{"compound": "trimethylsilylated α-cristobalite SiO2(101) with 2.4 OSiMe3 and 2.4 OH per nm²", "system": "etch step (*O)Si(CH3)3 + HF(g) + NH3(g) → *OH + NH3(g) + SiF(CH3)3(g) (HF breaking the last Si-O back bond, with NH3 as the proton's relay), 1.63 nm² surface cell", "method": "RPBE//r²SCAN+rVV10", "remark": "not checked against measurements", "energy of the separated products relative to the separated reactants [eV]": -1.57, "energy of the adsorbed products relative to the separated reactants, before desorption [eV]": -1.59, "desorption energy (E_des) of both product molecules [eV]": 0.02}
{"compound": "C", "space_group": "Fd-3m, no. 227", "system": "Na at a substitutional site, charge -2, spin 1/2, about C3v symmetry, nucleus: C with 3 C at 1.46 Å and 1 Na at 1.91 Å, 3.15 Å from the atom with the most spin, mean of 3 alike", "method": "PBEsol on HSE06 geometries", "remark": "not a gapped ground state in this method", "isotropic HFCC for ¹³C [MHz]": 15.0, "¹³C anisotropic hyperfine parameter b (A∥ = a + 2b) [MHz]": 14.6, "spin density integrated over the atom's Voronoi cell [electrons]": 0.120}
{"compound": "4H-SiC", "system": "complex formed by Si-site P and Si-site Sc, 4H polytype, charge +1, spin 1/2, on the quasi-cubic site of Si and the quasi-cubic site of Si, about C1 symmetry, nucleus: Si with 4 C at 1.87 to 1.88 Å, 1.87 Å from the atom with the most spin", "method": "r²SCAN on HSE06 geometries", "spin density integrated over the atom's Voronoi cell [electrons]": -0.001}
{"compound": "monoclinic HfO2", "space_group": "P21/c", "system": "F on O's site next to Zr on Hf's site, charge 0, spin 1/2, on the O site with 3 Hf at a mean 2.08 Å, about C1 symmetry, nucleus: Hf with 7 O at 2.06 to 2.24 Å, 3.36 Å from the atom with the most spin", "method": "HSE06 hybrid DFT", "remark": "hardly checked against measurements for such a metal; the isotropic part lacks core polarization", "smallest-magnitude principal value of the ¹⁷⁷Hf hyperfine tensor [MHz]": -4.51, "hafnium-177 hyperfine interaction tensor eigenvalue with the middle absolute value [MHz]": -9.80, "¹⁷⁷Hf principal hyperfine coupling constant (largest in magnitude) [MHz]": -11.4}
{"compound": "Ni2Al3", "space_group": "P-3m1, no. 164", "system": "randomly located oxygen interstitial defects (O_i), 12.0 per 100 lattice sites, begun near sites of Ni, with those atoms pushed between the sites instead, atoms at rest, averaged over directions", "method": "r²SCAN + Kubo-Greenwood on PBEsol geometries", "remark": "not checked against measurements; not fully relaxed", "residual resistivity ρ_0 [micro-ohm cm]": 162, "specific residual resistivity of the defects ρ_0/c [μΩ cm per % of sites]": 14}
{"compound": "metathesis reaction SiHCl2CH2CH3 + Zn(C2H5)2 → SiCl2(CH2CH3)2 + ZnH(C2H5) in the gas phase", "method": "PBE0-D3(BJ)//ωB97X-D3(BJ)", "remark": "not checked against measurements", "enthalpic barrier at 298 K from infinitely separated reactants along the singlet reaction path [kJ mol⁻¹]": 97.1}
{"compound": "GaMe3 adsorbed on AlN(10-10), with one NH2 on each top Al and one H on each top N", "system": "coverage 1.08 × 10¹⁴ cm⁻², molecular state", "method": "ωB97M-V//r²SCAN+rVV10", "remark": "not checked against measurements", "adsorbate binding energy E_b (more negative = stronger binding) [eV]": -1.06}
{"compound": "bilayer of BiTeBr (Te-Bi-Br from the bottom) on BiTeBr (Br-Bi-Te from the bottom) sliding from AcB CaB to AcB AbC stacking", "system": "atomic planes listed from the bottom, A/B/C for anions and a/b/c for cations", "method": "optB86b-vdW", "remark": "not checked against measurements; sensitive to the choice of valence shells", "layer-layer binding energy [meV Å⁻²]": 19.72, "interlayer slip barrier [meV per unit cell]": 26.64, "energy barrier per unit area for interlayer sliding [meV Å⁻²]": 1.691, "maximum interfacial shear stress between the sliding layers [MPa]": 351}
{"compound": "the aqueous cleavage of the Si-N bond of Si(OH)3-NHSiH3 (a cluster model of silicon nitride) by F⁻", "system": "6 further explicit waters, etchant at 1 mol/L, associative path", "method": "ωB97M-V/SMD//B3LYP-D4", "remark": "this method missed its lab check", "E_elec(RC) rel. to isolated reactants [kJ mol⁻¹]": -63.9, "E_el(TS1, Si-F formation) − E_el(separated reactants) [kJ mol⁻¹]": -41.9, "electronic energy of formation of the first intermediate (adduct) from the isolated reactants [kJ mol⁻¹]": -52.0, "electronic energy ΔE of the second TS (transfer of H) measured from the separated reactants [kJ mol⁻¹]": -16.5, "INT2 (adduct) electronic energy relative to infinitely separated reactants [kJ mol⁻¹]": -32.0, "ΔE(TS3, H transfer) relative to isolated reactants [kJ mol⁻¹]": -28.8}
{"compound": "clean (101)-oriented anatase-type TiO2 surface", "system": "N atom (bonded to 2 C and Si, and to Ti of the surface) of intact adsorbed SiMe3(NMe2), adsorbed at a surface density of 0.86 × 10¹⁴ per cm²", "method": "r²SCAN ΔSCF on r²SCAN+rVV10 geometries", "remark": "not checked against measurements", "ΔE_B(N 1s) relative to N bound to one Si and 2 C in gaseous (CH3)3SiN(CH3)2 [eV]": 0.55, "initial-state contribution to the N 1s core-level shift relative to N bonded to 2 C and Si in gas-phase SiMe3(NMe2) [eV]": 2.14, "ΔBE_FS(N 1s) (final-state term, vs N bonded to 2 C and Si in gas-phase Me3SiNMe2) [eV]": -1.59}
{"compound": "fluorine-passivated wurtzite ZnO(10-10) with 11.9 fluorine atoms per nm²", "system": "ligand transfer F* + SiHCl3 → Cl* + SiHFCl2, which hands Cl to a top Zn atom (originally bonded to 4 F and 1 O), 1.34 nm² surface cell", "method": "r²SCAN+rVV10", "remark": "not checked against measurements; the surface is metastable, as it has a lower form", "adsorption energy E_ads prior to reaction, with negative values for exothermic adsorption [eV]": -0.54}
{"compound": "theta-Al2O3", "system": "interstitial Ni (Ni_i) diffusion, path: the lowest for long-range travel along one line, charge +2", "method": "r2SCAN meta-GGA", "remark": "a rival form or path lies close; the supercell may bias an open shell's anisotropy; it may have changed its form; not checked against measurements", "activation energy for migration under -2% biaxial strain in the (001) plane [eV]": 1.116}
{"compound": "hexagonal BN", "system": "complex formed by N-site C and the H interstitial, at the measured lattice, charge -1, spin 1/2, about C3v symmetry, nucleus: B with 3 N at 1.45 Å, 3.32 Å from the atom with the most spin, mean of 3 alike", "method": "HSE06 hybrid DFT", "remark": "this charge is never the stable one", "¹¹B quadrupolar coupling constant C_Q [MHz]": 3.63, "nuclear quadrupole coupling asymmetry η": 0.07, "spin density integrated over the atom's Voronoi cell [electrons]": 0.021, "s-projected spin magnetization within the atom's PAW sphere [electrons]": 0.001, "p-orbital spin population in the atom's PAW sphere [electrons]": 0.012}
{"compound": "monoclinic ZrO2", "space_group": "P2_1/c, no. 14", "system": "Zr-site Pt, total spin moment of 1 μB in the -3 charge state and 0 μB in the -4 charge state, with a metastable structure in the -4 charge state", "method": "HSE06 hybrid DFT", "remark": "one charge is never the lowest (negative U); it has rearranged away from the named sites; the host also self-traps holes; such values missed their lab check", "PL FWHM (0 K, hole capture, initial charge -4) [eV]": 0.47}
{"compound": "a-InZnO (In:Zn = 2:1)", "system": "O atom (bonded to 4 In and 1 Zn; to 3 In and 1 Zn without the defect; 3.01 Å from the defect) at an O vacancy holding one H (charge +1; as H on metal; the missing O was bonded to 2 In and 1 Zn; nearest metals Zn at 1.8 Å, In at 2.1 Å, In at 2.6 Å, In at 3.7 Å and Zn at 3.8 Å)", "method": "r2SCAN meta-GGA", "remark": "such values missed their lab check; a learned potential made the glass; includes a lasting rearrangement of the glass; the sign means little, as η is near 1", "oxygen-17 quadrupolar coupling C_Q [MHz]": 1.34, "asymmetry parameter of the nuclear quadrupole interaction": 0.92}
{"compound": "interstitial Cd atom in porous organosilicate glass (SiCOH) with two methyls per three Si atoms", "system": "net charge +1, mean of per-cell minimum-energy sites", "method": "r2SCAN meta-GGA", "remark": "this method missed its lab check; the glass is a bond-switching model", "shortest Cd–X distance (X = any atom) [Å]": 2.49}
{"compound": "In segregated at the Σ5 (210)[001] symmetric tilt grain boundary in fcc Rh", "system": "site of lowest segregation energy, one solute atom per 0.81 nm²", "method": "r2SCAN meta-GGA", "minimum In-Rh distance from the solute [Å]": 2.83, "Bader charge on the In solute atom [e]": 0.77, "Voronoi atomic volume of segregated In [Å³]": 17.0}
{"compound": "rutile GeO2", "system": "Ge-site Hg, charge 0, spin 1, about D2h symmetry, nucleus: Ge with 6 O at 1.87 to 1.89 Å, 3.47 Å from the atom with the most spin, mean of 4 alike", "method": "DD-PBE0 on HSE06 geometries", "nuclear quadrupole coupling constant C_Q of ⁷³Ge [MHz]": 14.0, "spin density integrated over the atom's Voronoi cell [electrons]": -0.001}
{"compound": "Al3Sc", "space_group": "Pm-3m, no. 221", "system": "complex formed by the B interstitial and a missing Sc atom", "method": "RPBE", "remark": "not checked against measurements", "formation energy relative to the most stable B site in the extreme Al-rich limit, where a native defect has zero formation energy [eV]": 0.09, "formation energy relative to the most stable B site in the extreme Sc-rich limit, where a native defect has zero formation energy [eV]": 2.32, "relative formation energy of B (most stable site = 0) at chemical potentials midway between the two limits [eV]": 1.21}
{"compound": "aqueous cleavage of the Sn-O bond of Sn(OH)3-OZn(OH)(H2O)2 (a cluster model of an oxide of In, Ga, Zn or Sn, such as IGZO or ITO) by acid hydrolysis with H3O⁺", "system": "hydrolysis in 1 M etchant with 3 extra explicit solvent waters", "method": "ωB97M-V/SMD//B3LYP-D4", "remark": "this method missed its lab check; the change with temperature is unreliable; the metal has fewer neighbors than in many solids, so may react far more easily than its film; the metal may hold too few waters; ωB97M-V's barriers on metals are below measured ones; forms with a further bridge, which can be much lower, were left out", "ΔG‡ at 80 °C (maximum rise in G from the reactants or any prior minimum) [kJ mol⁻¹]": 54.9, "log10 k (Eyring, per bond, k in s⁻¹, 80 °C, 1 M etchant)": 4.7, "ΔG‡ at 160 °C (maximum rise in G from the reactants or any prior minimum) [kJ mol⁻¹]": 57.3, "log10 k (Eyring, per bond, k in s⁻¹, 160 °C, 1 M etchant)": 6.0}
{"compound": "Ga DB (As_2O back-bonded) near Al2O3/In0.5Ga0.5As(001) with cation termination", "system": "0.5 Å into the In0.5Ga0.5As from interface 1, the upper cation-terminated (001) face of In0.5Ga0.5As against Al2O3, total charge 0, reaction: Ga-H + H2O → Ga-OH + H2", "method": "r2SCAN meta-GGA", "remark": "one path at one site in one model; not checked against measurements", "initial-state energy relative to the isolated neutral passivated site and gas-phase H2O [eV]": -0.39, "transition-state energy relative to the isolated neutral passivated site and gas-phase H2O [eV]": 0.77}
{"compound": "β-Si3N4(0001) (6.0 NH2/nm², 6.0 NH/nm²)", "system": "C atom (in a molecule with no bond to the surface; bonded to N and 3 C; one of 2 alike) of intact adsorbed Mo(NtBu)2(NMe2)2, adsorbed at a surface density of 0.67 × 10¹⁴ per cm²", "method": "r²SCAN+rVV10", "d_C-N [Å]": 1.44, "bonded C–C distance [Å]": 1.53, "vertical offset Δz from the highest non-H atom of the pre-adsorption surface [Å]": 6.9}
{"compound": "Al0.25Ga0.75N/GaN(0001) with the Al0.25Ga0.75N coherently strained to the substrate", "system": "N atom (bonded to 1 Al at 1.90 Å and 3 Ga at 1.95 to 1.96 Å; 3.2 Å from the defect's centre; 1.0 Å into the Al0.25Ga0.75N from the interface at the Ga face (0001) of GaN) at an N vacancy (charge 0; spin moment 1 μB; 1.0 Å into the Al0.25Ga0.75N from the interface at the Ga face (0001) of GaN) in a stack", "method": "PBEsol ΔSCF on HSE06 geometries", "remark": "atoms' shifts narrowly missed their lab check; one small model of the interface; the alloy is an ordered stand-in", "N 1s ΔBE, initial-state part (with defect minus without, same atom) [eV]": 0.01, "final-state (screening) contribution to the N 1s binding energy shift relative to the same atom in the defect-free structure [eV]": -0.16}
{"compound": "CpNiNO + HCl → NiCl(NO) + CpH (gas phase)", "method": "transition-state theory with Eckart tunneling on ωB97M-V//ωB97X-D3(BJ)", "remark": "this method missed its lab check on rates; spin-contaminated; part of the path wasn't followed, so the barrier may be higher; a lower saddle may exist", "log10 of the bimolecular rate constant in cm³/(molecule·s) at 100 °C (high-pressure limit)": -22.8, "log10 of the bimolecular rate constant in cm³/(molecule·s) at 200 °C (high-pressure limit)": -20.4, "log10 of the bimolecular rate constant in cm³/(molecule·s) at 300 °C (high-pressure limit)": -18.8, "log10 of the bimolecular rate constant in cm³/(molecule·s) at 400 °C (high-pressure limit)": -17.7}